## ThBN (space group Cmcm)
r2SCAN meta-GGA results
bulk resistivity at room temperature: 15.6 uOhm cm

## Rh$_{2}$SrB$_{2}$ (space group #139)
DFT (PBEsol) results
bulk resistivity at room temperature: 22.7 uOhm cm